First-principles data

[r2SCAN on HSE06 geometries] 4H-carborundum, Al_Si–O_C complex, 4H polytype, charge 0, spin 1/2, on the hexagonal site of C and the quasi-cubic site of Si, about C1 symmetry, nucleus: Si with 4 C at 1.87 to 1.89 Å, 2.9 Å from the atom with the most spin, the highest in isotropic coupling's size of 3 such: Voronoi spin population of the atom = 0.028 electrons
[DD-PBE0 on HSE06 geometries] polar orthorhombic hafnium(IV) oxide in Pca2_1, no. 29, Ti_Hf–V_O complex, charge +1, spin 1/2, on the O site with 4 Hf at a mean 2.18 Å, about C1 symmetry, nucleus: Hf with 7 O at 2.03 to 2.26 Å, 3.36 Å from the atom with the most spin (remark: the electron may be partly the host's own): Voronoi spin population of the atom = 0.003 electrons